Simulation summary

* W (Im-3m, No. 229), tensile axis ∥ [210], all other σ<sub>ij</sub> = 0: RPBE (remark: not checked against measurements) engineering tensile strain at peak stress 12.5 %